B3LYP-D4/C-PCM with 12 explicit outer waters run on Ti(OH)(H2O)5²⁺ (aq), octahedral, S = 1/2 finished: d_avg(Ti–OH) = 1.861 Å, d_avg(Ti–OH₂) = 2.145 Å, mean number of hydrogen bonds accepted from the solute by outer-shell water molecules = 10.3, mean number of H-bonds accepted by the solute from the outer waters = 1.7